Simulation summary

Compound & Symmetry & Case & Theory & Remark & Result \\
\hline
LaPtBi (11$\bar{2}$0) surface & P6$_{3}$mc & 7.1 Å slab & DFT-HSE06 & doubtful: it includes the strain energy of another functional's geometry & surface energy γ 1.0 J m-2 \\
Cd$_{3}$STe$_{2}$ & P3m1 & Ag-on-Cd substitution (next to 1 S and 3 Te), doped with 8.33% silver & DD-r2SCANH & doubtful & calculated widest DOS gap near the Fermi level E$_{F}$ 0.924 eV; total spin magnetic moment of the cell 0.000 μ_B; maximum spin magnetic moment on a single atom 0.000 μ_B \\